Computed values

formula, functional, remark, segregation energy from the same defect in bulk TaN (negative if bound) [eV]
diffusion of the Ta vacancy along the Σ7 (21-30) twin boundary in WC-type TaN, DFT (r2SCAN), not checked against measurements, -0.03